First-principles data

| formula | symmetry | method | result |
|---|---|---|---|
| Ca4CoHf5Ti5TaO28 | P1 | the Bethe-Salpeter equation (on r²SCAN's bands) | BSE binding energy of the lowest singlet exciton 1.695 eV; offset above S1 of the lowest singlet exciton that is not optically dark 1173 meV; singlet–triplet exchange splitting of the lowest exciton 655.8 meV |
| Ta2Ru4ZnSn | I4_1/amd | HSE06 | atomic volume 15.1 Å^3/atom |